Q: What does DFT (PBEsol) give for ZrVH3 (space group Cmcm)?
A: The net magnetization is 0.10 μ_B/atom.

Task: estimate the r2SCAN+rVV10 result for ordered Cd0.5Hg0.5Se (space group P-4m2, tetragonal) (under biaxial strain of -3% in the (001) plane) (remark: doubtful: the gap is so narrow that the bands may be crossed or inverted).
Answer: calculated direct gap Eg,dir 0.051 eV